Computed values

C29H20CoN2O3P (space group C2, #5) by r2SCAN+rVV10 → formation energy 0.0 eV/atom
MgTe2F10 (space group Ibam, #72) by r2SCAN+rVV10 → electrons per atom (filled shells, Te 5s) 1.6, band centre from the valence band top (filled shells, Te 5s) -7.15 eV, electrons per atom (filled shells, Te 5p) 1.5, band centre from the valence band top (filled shells, Te 5p) -4.34 eV, electrons per atom (filled shells, F 2p) 5.6, band centre from the valence band top (filled shells, F 2p) -2.80 eV
Tl2TcI2Br4 (space group C2/m) by r2SCAN+rVV10 → mean Bader basin volume (Tl) 30.9 Å³, mean Bader basin volume (Tc) 14.4 Å³, mean Bader basin volume (I) 40.3 Å³, mean Bader basin volume (Br) 32.9 Å³
RbTl2I3 (space group I4/mmm, #139) by r2SCAN shifted to the HSE06 gap+SOC → calculated onset above band gap 0.00 eV, onset of direct absorption at 10 per μm 3.19 eV, direct absorption at 589 nm 0.00 per μm, efficiency of an ideal solar cell 0.5 μm thick by direct absorption 8.1 %
Hf2NbAl (space group P4/mmm, #123) by DFT-r2SCAN → states at Fermi level with spin-orbit coupling 0.73 per eV per atom, cohesive energy with spin-orbit coupling 5.72 eV/atom
Na2CoCuH6 (space group P-3m1, #164) by DFT-r2SCAN → electron density of states mass 1.5 m_e, effective density of conduction states at 300 K 4.4e+19 per cm³, distance to the next conduction band 1.04 eV, hole mass 1.4 m_e, hole density of states mass 2.7 m_e, effective density of valence states at 300 K 1.1e+20 per cm³
Mg2ZnRuO6 (space group R3) by DFT-HSE06 → calculated band gap 0.7 eV
CaNi4In (space group F-43m, #216) by DFT-r2SCAN → interband ε2 (3 eV) 7.4, interband ε2 (5 eV) 6.5
Sr2Ti2As2OF2 (space group I4/mmm, #139) by DFT-r2SCAN → hole mass (in the ab plane) 1.7 m_e, hole mass (along c) 16 m_e
MgCdPo2 (space group R3m, #160) by r2SCAN+rVV10 → electron density of states mass 0.054 m_e, effective density of conduction states at 300 K 3.2e+17 per cm³, distance to the next conduction band 1.58 eV, hole mass 0.63 m_e, hole density of states mass 1.5 m_e, effective density of valence states at 300 K 4.5e+19 per cm³
Co2HfIn (space group Fm-3m, #225) by DFT-r2SCAN → shear modulus 92.8 GPa, Young's modulus 230 GPa, Poisson ratio 0.24, density 11.2 g/cm³, hydrostatic bulk modulus 146 GPa, universal anisotropy index 0.17
K2PrNpO6 (space group Fm-3m, #225) by DFT-r2SCAN (remark: 4f levels left out) → calculated band gap 1.5 eV
RaAc2ZnS5 (space group I4/mcm, #140) by r2SCAN+rVV10 → mean Bader charge (Ra) 1.56 e, mean Bader charge (Zn) 0.93 e, mean Bader charge (Ac) 2.05 e, mean Bader charge (S) -1.32 e
Ba2Sn3Bi2 (space group C2/m, #12) by r2SCAN+rVV10 → nearest neighbours (Sn–Sn) 2.94 Å, nearest neighbours (Sn–Bi) 3.10 Å, nearest neighbours (Ba–Bi) 3.53 Å
TlCuScBr6 (space group C2, #5) by r2SCAN+rVV10 → calculated band gap 0.4 eV
BaMgPt2Si2 (space group P-3m1, #164) by DFT-r2SCAN → absorption of a small sphere in water (400 to 700 nm) 25 μm²/μm³, absorption of a small sphere in water (700 to 1350 nm) 4.7 μm²/μm³
Cs2BeTiTe4 (space group Fddd, #70) by r2SCAN+rVV10 → field gradient Vzz (Te) 14.8 ×10²¹ V/m², field gradient's asymmetry (Te) 0.11
FePd6Au2 (space group C2/m, #12) by DFT-r2SCAN → shear modulus 52.0 GPa, Young's modulus 142 GPa, Poisson ratio 0.37, density 13.2 g/cm³, hydrostatic bulk modulus 177 GPa, universal anisotropy index 1.5
La3PdAl3Si2 (space group P-62m, #189) by DFT-r2SCAN → elastic constant (C11) 93.2 GPa, elastic constant (C12) 64.1 GPa, elastic constant (C13) 58.7 GPa, elastic constant (C33) 156 GPa, elastic constant (C44) 73.7 GPa
C6H8N4O6S2 (space group C2/c, #15) by r2SCAN+rVV10 shifted to the HSE06 gap → onset of direct absorption at 1 per μm 4.96 eV, calculated onset above band gap 0.14 eV, onset of direct absorption at 10 per μm 5.49 eV, direct absorption at 589 nm 0.00 per μm, efficiency of an ideal solar cell 0.5 μm thick by direct absorption 0.0 %
Mg5Pd2Ga5 (space group C2/m, #12) by DFT-r2SCAN → volume 18 Å³/atom
LaZrRh2 (space group P4/mmm, #123) by DFT-r2SCAN → field gradient Vzz (La) -19.0 ×10²¹ V/m², field gradient's asymmetry (La) 0.00, quadrupole coupling size (La) 94.9 MHz, highest NQR line (La) 20.3 MHz, field gradient Vzz (Zr) 2.53 ×10²¹ V/m², field gradient's asymmetry (Zr) 0.00
La2InGa2 (space group Cmmm, #65) by DFT-r2SCAN → mean Bader basin volume (La) 25.3 Å³, mean Bader basin volume (In) 34.8 Å³, mean Bader basin volume (Ga) 23.6 Å³
Sr2(CN2)BrCl (space group Cm, #8) by DFT-r2SCAN → hole mass (at 3° from a) 1.2 m_e, hole mass (along b) 6.7 m_e, hole mass (at 3° from the normal to the ab plane) 24 m_e
Na2SrCdF6 (space group P21/c, #14) by DFT-r2SCAN → energy above hull 79 meV/atom, cohesive energy 4.15 eV/atom, density 3.97 g/cm³
NbPdSn (space group P63/mmc, #194) by DFT-r2SCAN → wavelength (dip in reflectance) 570 nm, reflectance (dip in reflectance) 43 %
CsTiP2S8 (space group Cc, #9) by r2SCAN+rVV10 → electron effective mass 49.00 m_e
TlBaSrYCu2O7 (space group Pm, #6) by DFT-r2SCAN → electron effective mass 1.10 m_e
MnNiRhIn (space group F-43m, #216) by DFT-r2SCAN → magnetisation 1.00 T, spin polarisation at Fermi level 38 %
Y4PdPt2 (space group R-3m, #166) by DFT-r2SCAN → reflectance (450 nm) 31 %, reflectance (550 nm) 43 %, reflectance (633 nm) 56 %, reflectance (650 nm) 59 %
TlZnBr3 (space group P1, #1) by r2SCAN+rVV10 → nearest neighbours (Zn–Br) 2.35 Å, nearest neighbours (Tl–Br) 3.26 Å
Hf6VAs2 (space group P-62m) by DFT-r2SCAN → mean Bader basin volume (Hf) 17.3 Å³, mean Bader basin volume (V) 19.6 Å³, mean Bader basin volume (As) 24.6 Å³